Calculated properties

Q: What does r²SCAN+rVV10 give for Zn5CN2 in P-4m2?
A: The density is 5.59 g/cm³, the energy above competing phases is 42 meV/atom, the cohesive energy is 3.26 eV/atom and the states at Fermi level is 0.12 per eV per atom.

Q: What does r²SCAN give for SrCrN<sub>2</sub> in I-42d?
A: The volume is 14.3 Å³ per atom.